K2LiP (space group P63/mmc); LAK; net magnetic moment: 0.00 μB per atom
Tl2CdSiS4 (space group I-42m); r²SCAN+rVV10; net magnetic moment: 0.00 μB per atom